{"formula": "Mg7Sc7P2Se12", "sg": "P1", "case": "distant dopant pair", "xc": "HSE06", "remark": "doubtful: it includes the strain energy of another functional's geometry", "interaction energy of the pair (negative for attraction) [eV]": 0.054}